{"compound": "bare Ru(0001) as against amorphous SiO₂ with 4.1 × 10¹⁴ OH/cm²", "system": "initial uptake of (ethylcyclopentadienyl)(pyrrolyl)ruthenium after the inhibitor acetic acid (100 Pa; a layer with a one-molecule gap in each cell wherever it stays), precursor at 10 Pa", "method": "transition-state theory on r²SCAN+rVV10 (no better than guessing on published processes)", "remark": "this method missed its lab check on sticking probabilities; first steps on ideal surfaces, not a film's selectivity; one patch of a glass that a learned potential made; the slab has a lower form; this approach missed its lab check on selectivity; uptake on Ru(0001) is rough; uptake on SiO2 may be too low", "log10 of the ratio of the uptake rate on Ru(0001) to that on SiO₂ at 150 °C": -5.4, "log10 of the ratio of the uptake rate on Ru(0001) to that on SiO₂ at 250 °C": -4.2}